Simulation summary

According to DFT (r2SCAN), Ca on La's site next to N on O's site in rhombohedral LaAlO3 [R-3c] (in its lowest form at each charge) (remark: rough, as the host's stress is far from linear; not checked against measurements) has a V_rel (q = +2, EF = VBM) of 6.4 Å³, a relaxation volume of the defect with charge +2, electron chemical potential at the CBM of 4.5 Å³, a dΔE_f/dε for (001) in-plane biaxial strain (positive in tension), q = +2, εF = 0 at the VBM of -166 meV/%, a lowest slope of formation energy vs. tensile strain among defect orientations, uniaxial stress along [100], charge +2, Fermi level at the valence band maximum of -145 meV/% and a formation energy change per unit tensile strain under [100] uniaxial stress, highest value over orientations, q = +2, EF at the valence band maximum of 65 meV/%. At the DD-r²SCAN level, a beryllium–vacancy defect pair (BeGa–VAs) in CuAu-type GaInAs2 (alloy with ordered site occupancies, energetically preferred defect structure taken separately for each charge) (remark: not checked against measurements) shows a defect relaxation volume for q = 0 of -21.6 Å³, a slope of the defect formation energy versus biaxial strain in the (001) plane (tensile positive) for charge state 0 of 125 meV/%, a min. dE_f/dε over orientations (uniaxial stress ∥ [100], tetragonal cell, tensile ε > 0, q = 0) of -18 meV/% and a max. dE_f/dε over orientations (uniaxial stress ∥ [100], tetragonal cell, tensile ε > 0, q = 0) of 140 meV/%. According to DFT (r2SCAN), Li on Ga's site next to Si on Ga's site in wurtzite GaN [P63mc] (in its lowest form at each charge) (remark: not checked against measurements) has a V_rel (q = +1, EF = VBM) of -3.9 Å³, a relaxation volume of the defect with charge +1, electron chemical potential at the CBM of 1.8 Å³, a dΔE_f/dε for (001) in-plane biaxial strain (positive in tension), q = +1, εF = 0 at the VBM of 12 meV/%, a lowest slope of formation energy vs. tensile strain among defect orientations, uniaxial stress along [100], charge +1, Fermi level at the valence band maximum of -30 meV/% and a formation energy change per unit tensile strain under [100] uniaxial stress, highest value over orientations, q = +1, EF at the valence band maximum of 39 meV/%. At the DFT-PBEsol level, interstitial Al in zinc-blende InP [F-43m] (in the lowest form on its migration path) (remark: a rival form or path lies close; the same calculation in r2SCAN missed its lab check) shows a V_rel (q = +1, EF = VBM) of 22.8 Å³ and a relaxation volume of the defect with charge +1, electron chemical potential at the CBM of 35.7 Å³. At the DD-r²SCAN level, an aluminum–arsenic defect pair (AlSi–AsSi) in α-quartz silicon dioxide (most stable geometry for each charge state) (remark: not checked against measurements) shows a V_rel (q = +1, EF = VBM) of 2.2 Å³ and a relaxation volume of the defect with charge +1, electron chemical potential at the CBM of 22.9 Å³. At the hybrid DFT (HSE06) level, a scandium atom occupying a gallium lattice site (ScGa) in 3C-gallium(III) phosphide (most stable geometry for each charge state) (remark: not checked against measurements) shows a defect relaxation volume for q = 0 of 11.5 Å³, a slope of the defect formation energy versus biaxial strain in the (001) plane (tensile positive) for charge state 0 of -72 meV/% and a dE_f/dε (uniaxial stress ∥ [110], tensile ε > 0, q = 0) of -35 meV/%. According to DFT (r2SCAN), an oxygen–vacancy defect pair (O_i–V_Al) in CaAl2 [#227] has a point-defect relaxation volume from a 192-site supercell calculation of 7.3 Å³, a distance from the point-defect atom to the closest aluminum atom of 1.82 Å, an offset of the O atom from the centre of the vacant lattice site of 2.74 Å and a Q_Bader(O), defect atom of -1.78 e. At the hybrid DFT (HSE06) level, a germanium–silicon defect pair (GeZr–SiZr) in baddeleyite (zirconium dioxide) (most stable geometry for each charge state) (remark: not checked against measurements) shows a V_rel (q = -2, EF = VBM) of 13.0 Å³, a relaxation volume of the defect with charge -2, electron chemical potential at the CBM of 14.1 Å³, a dΔE_f/dε for (001) in-plane biaxial strain (positive in tension), q = -2, εF = 0 at the VBM of -91 meV/% and a strain derivative of the defect formation energy under uniaxial tension along [100], charge state -2, Fermi level at the VBM of -123 meV/%. According to RPBE, substitutional nickel (NiFe) in α-iron (remark: this method missed its lab check) has a V_rel of 3.7 Å³, a biaxial strain coefficient of the formation energy, (110) plane, tensile strain positive of -45 meV/% and a dE_f/dε (uniaxial stress ∥ [100], tensile ε > 0) of -12 meV/%. At the DFT (r2SCAN) level, an aluminum–fluorine defect pair (AlSi–FO) in hafnium orthosilicate [#141] (most stable geometry for each charge state) (remark: not checked against measurements) shows a defect relaxation volume for q = 0 of 4.2 Å³, a slope of the defect formation energy versus biaxial strain in the (001) plane (tensile positive) for charge state 0 of -31 meV/%, a minimum ∂E_form/∂ε over orientations, uniaxial tension along [100] with lateral relaxation, charge state 0 of -42 meV/% and a rate of change of the formation energy with uniaxial-stress tensile strain along [100], q = 0, highest value over orientations of 13 meV/%. According to hybrid DFT (HSE06), Cl on O's site next to Si on Al's site in alpha-Al2O3 [R-3c] (in its lowest form at each charge) (remark: not checked against measurements) has a V_rel (q = -1, EF = VBM) of 22.5 Å³ and a relaxation volume of the defect with charge -1, electron chemical potential at the CBM of 14.3 Å³. According to DFT (r2SCAN), S trapped at a vacancy of Al in PtAl2 [Fm-3m] (S next to 4 Pt and 6 Al) (remark: rough, from a coarse k-mesh) has a V_rel of 0.8 Å³. According to DFT (r2SCAN), an oxygen–vacancy defect pair (O_i–V_Al) in ReAl6 [#63] (vacancy on the 8f Al site, in a hole beside the vacant site) has a point-defect relaxation volume from a 224-site supercell calculation of 2.5 Å³, a distance from the point-defect atom to the closest aluminum atom of 1.86 Å and an offset of the O atom from the centre of the vacant lattice site of 3.09 Å. According to DFT (r2SCAN), H migration by the interstitial mechanism in Ta4N5 [I4/m] (at the highest saddle for diffusion in three dimensions, H next to 2 N) (remark: rough, from a coarse k-mesh) has a V_rel of 5.1 Å³. At the hybrid DFT (HSE06) level, a boron–germanium defect pair (BC–GeSi) in 4H-silicon carbide (most stable geometry for each charge state) (remark: the spin is unsure; not checked against measurements) shows a V_rel (q = +1, EF = VBM) of 7.3 Å³, a relaxation volume of the defect with charge +1, electron chemical potential at the CBM of 7.7 Å³, a dΔE_f/dε for (001) in-plane biaxial strain (positive in tension), q = +1, εF = 0 at the VBM of -142 meV/%, a lowest slope of formation energy vs. tensile strain among defect orientations, uniaxial stress along [100], charge +1, Fermi level at the valence band maximum of -64 meV/% and a formation energy change per unit tensile strain under [100] uniaxial stress, highest value over orientations, q = +1, EF at the valence band maximum of -52 meV/%. According to DD-r²SCAN, a fluorine–magnesium defect pair (FO–MgHf) in o-hafnia [#29] (most stable geometry for each charge state) (remark: not checked against measurements) has a V_rel (q = -1, EF = VBM) of 0.8 Å³, a relaxation volume of the defect with charge -1, electron chemical potential at the CBM of -1.1 Å³, a dΔE_f/dε for (001) in-plane biaxial strain (positive in tension), q = -1, εF = 0 at the VBM of 18 meV/% and a strain derivative of the defect formation energy under uniaxial tension along [100], charge state -1, Fermi level at the VBM of 20 meV/%. At the DD-r²SCAN level, Fe on Zn's site in zinc-blende ZnSe [F-43m] (in its lowest form at each charge) (remark: not checked against measurements) shows a V_rel (q = +1, EF = VBM) of 4.0 Å³, a relaxation volume of the defect with charge +1, electron chemical potential at the CBM of 15.2 Å³, a dΔE_f/dε for (001) in-plane biaxial strain (positive in tension), q = +1, εF = 0 at the VBM of -14 meV/% and a strain derivative of the defect formation energy under uniaxial tension along [110], charge state +1, Fermi level at the VBM of -7 meV/%. According to DFT (r2SCAN), Si on Al's site next to Te on As's site in zinc-blende AlAs [F-43m] (in its lowest form at each charge) (remark: the pair may not be bound; not checked against measurements) has a V_rel (q = +2, EF = VBM) of 9.1 Å³, a relaxation volume of the defect with charge +2, electron chemical potential at the CBM of 2.8 Å³, a dΔE_f/dε for (001) in-plane biaxial strain (positive in tension), q = +2, εF = 0 at the VBM of -45 meV/%, a lowest slope of formation energy vs. tensile strain among defect orientations, uniaxial stress along [110], charge +2, Fermi level at the valence band maximum of -25 meV/% and a formation energy change per unit tensile strain under [110] uniaxial stress, highest value over orientations, q = +2, EF at the valence band maximum of -19 meV/%. According to DFT (r2SCAN), the bound vacancy–bromine pair in platinum [#225] (Br at a site neighboring 12 Pt) (remark: run without spin, though r2SCAN would give the crystal moments; rough, from a coarse k-mesh) has a V_rel of 6.9 Å³. According to hybrid DFT (HSE06), a beryllium–silicon defect pair (BeC–SiC) in cubic diamond (carbon) (most stable geometry for each charge state) has a V_rel (q = -1, EF = VBM) of 11.2 Å³, a relaxation volume of the defect with charge -1, electron chemical potential at the CBM of 10.4 Å³, a dΔE_f/dε for (001) in-plane biaxial strain (positive in tension), q = -1, εF = 0 at the VBM of -580 meV/%, a lowest slope of formation energy vs. tensile strain among defect orientations, uniaxial stress along [110], charge -1, Fermi level at the valence band maximum of -356 meV/% and a formation energy change per unit tensile strain under [110] uniaxial stress, highest value over orientations, q = -1, EF at the valence band maximum of -218 meV/%. At the DFT (r2SCAN) level, substitutional rhodium (RhGe) in diamond-cubic germanium (most stable geometry for each charge state) shows a defect relaxation volume for q = 0 of -3.5 Å³, a lower bound over defect orientations of the formation energy change per unit tensile biaxial strain in the (001) plane, defect charge 0 of -13 meV/%, an upper bound over defect orientations of the formation energy change per unit tensile biaxial strain in the (001) plane, defect charge 0 of 37 meV/%, a minimum ∂E_form/∂ε over orientations, uniaxial tension along [110] with lateral relaxation, charge state 0 of -48 meV/% and a rate of change of the formation energy with uniaxial-stress tensile strain along [110], q = 0, highest value over orientations of 35 meV/%. At the hybrid DFT (HSE06) level, an arsenic–silicon defect pair (AsGe–SiGe) in tetragonal germania (most stable geometry for each charge state) (remark: not checked against measurements) shows a V_rel (q = +1, EF = VBM) of -5.3 Å³, a relaxation volume of the defect with charge +1, electron chemical potential at the CBM of 3.2 Å³, a dΔE_f/dε for (001) in-plane biaxial strain (positive in tension), q = +1, εF = 0 at the VBM of 65 meV/% and a strain derivative of the defect formation energy under uniaxial tension along [100], charge state +1, Fermi level at the VBM of 18 meV/%. According to DD-r²SCAN, a tantalum–oxygen defect pair (Ta_Hf–O_i) in HZO [#7] (alloy with ordered site occupancies, energetically preferred defect structure taken separately for each charge) (remark: not checked against measurements) has a V_rel (q = -1, EF = VBM) of 1.9 Å³, a relaxation volume of the defect with charge -1, electron chemical potential at the CBM of -0.3 Å³, a dΔE_f/dε for (001) in-plane biaxial strain (positive in tension), q = -1, εF = 0 at the VBM of 110 meV/% and a strain derivative of the defect formation energy under uniaxial tension along [100], charge state -1, Fermi level at the VBM of 54 meV/%. At the DD-r²SCAN level, a niobium atom occupying a silicon lattice site (NbSi) in zinc-blende SiGe (alloy with ordered site occupancies, energetically preferred defect structure taken separately for each charge) (remark: not checked against measurements) shows a defect relaxation volume for q = 0 of 11.0 Å³, a lower bound over defect orientations of the formation energy change per unit tensile biaxial strain in the (001) plane, defect charge 0 of -92 meV/%, an upper bound over defect orientations of the formation energy change per unit tensile biaxial strain in the (001) plane, defect charge 0 of -47 meV/%, a minimum ∂E_form/∂ε over orientations, uniaxial tension along [110] with lateral relaxation, charge state 0 of -45 meV/% and a rate of change of the formation energy with uniaxial-stress tensile strain along [110], q = 0, highest value over orientations of -23 meV/%. At the DD-r²SCAN level, Ti on Al's site next to Zn on Al's site in wurtzite AlN [P63mc] (in its lowest form at each charge) (remark: not checked against measurements) shows a defect relaxation volume for q = 0 of 6.3 Å³, a slope of the defect formation energy versus biaxial strain in the (001) plane (tensile positive) for charge state 0 of -162 meV/% and a dE_f/dε (uniaxial stress ∥ [100], tensile ε > 0, q = 0) of -58 meV/%. According to DFT-PBEsol, substitutional zirconium (ZrCo) in cobalt [#225] (remark: the same calculation in RPBE missed its lab check) has a V_rel of 8.6 Å³, a biaxial strain coefficient of the formation energy, (111) plane, tensile strain positive of -186 meV/% and a dE_f/dε (uniaxial stress ∥ [100], tensile ε > 0) of -34 meV/%. At the hybrid DFT (HSE06) level, an indium–nitrogen defect pair (InSn–NO) in rutile stannic oxide (most stable geometry for each charge state) (remark: the pair may not be bound; not checked against measurements) shows a V_rel (q = -1, EF = VBM) of 7.9 Å³ and a relaxation volume of the defect with charge -1, electron chemical potential at the CBM of -1.0 Å³. At the DD-r²SCAN level, a silver–vacancy defect pair (AgZn–VZn) in wurtzite zinc(II) oxide [#186] (most stable geometry for each charge state) (remark: not checked against measurements) shows a defect relaxation volume for q = 0 of 2.8 Å³, a slope of the defect formation energy versus biaxial strain in the (001) plane (tensile positive) for charge state 0 of -40 meV/%, a minimum ∂E_form/∂ε over orientations, uniaxial tension along [100] with lateral relaxation, charge state 0 of -39 meV/% and a rate of change of the formation energy with uniaxial-stress tensile strain along [100], q = 0, highest value over orientations of 3 meV/%. According to DFT (r2SCAN), a gold–boron defect pair (AuSi–BSi) in diamond cubic silicon (most stable geometry for each charge state) (remark: the spin is unsure) has a defect relaxation volume for q = 0 of -15.5 Å³, a lower bound over defect orientations of the formation energy change per unit tensile biaxial strain in the (001) plane, defect charge 0 of 45 meV/%, an upper bound over defect orientations of the formation energy change per unit tensile biaxial strain in the (001) plane, defect charge 0 of 267 meV/%, a minimum ∂E_form/∂ε over orientations, uniaxial tension along [110] with lateral relaxation, charge state 0 of -9 meV/% and a rate of change of the formation energy with uniaxial-stress tensile strain along [110], q = 0, highest value over orientations of 134 meV/%. At the DFT (r2SCAN) level, a rhodium atom occupying a magnesium lattice site (RhMg) in rock-salt magnesia (most stable geometry for each charge state) (remark: not checked against measurements) shows a V_rel (q = -1, EF = VBM) of 9.0 Å³ and a relaxation volume of the defect with charge -1, electron chemical potential at the CBM of -0.8 Å³. At the hybrid DFT (HSE06) level, an iron atom occupying a boron lattice site (FeB) in cubic boron arsenide (most stable geometry for each charge state) (remark: not checked against measurements) shows a V_rel (q = -1, EF = VBM) of 15.3 Å³, a relaxation volume of the defect with charge -1, electron chemical potential at the CBM of 16.4 Å³, a minimum dE_f/dε over defect orientations for biaxial tensile strain in the (001) plane, q = -1, EF at the VBM of -222 meV/%, a maximum dE_f/dε over defect orientations for biaxial tensile strain in the (001) plane, q = -1, EF at the VBM of -193 meV/%, a lowest slope of formation energy vs. tensile strain among defect orientations, uniaxial stress along [110], charge -1, Fermi level at the valence band maximum of -109 meV/% and a formation energy change per unit tensile strain under [110] uniaxial stress, highest value over orientations, q = -1, EF at the valence band maximum of -95 meV/%. At the DFT-PBEsol level, bromine at an interstitial site (Br_i) in A-type lanthana (at the global minimum of its migration energy profile) (remark: not checked against measurements) shows a V_rel (q = +1, EF = VBM) of 36.2 Å³ and a relaxation volume of the defect with charge +1, electron chemical potential at the CBM of 36.5 Å³.